With LDA, we obtain for NiTi austenite (P = 8 GPa) a DOS within ~0.2 eV of E_F of 1.351 states/eV per atom and an average band velocity magnitude at E_F of 3.521 10⁵ m/s.